DFT results

| compound | space group | theory | complexity factor of the electrons in HSE06 | electron mass in HSE06, in the lightest direction [mₑ] | electron mass in HSE06, in the heaviest direction [mₑ] | least vertical distance from the electrons' band to the next, near its edge, in HSE06 [eV] | assured complexity factor of the electrons in HSE06 | assured density-of-states mass of the electrons in HSE06 [mₑ] |
|---|---|---|---|---|---|---|---|---|
| tetragonal ZnIn<sub>2</sub>GeN<sub>4</sub> | No. 121 | hybrid DFT (HSE06) | 0.9 | 0.14 | 0.15 | 2.84 | 0.9 | 0.14 |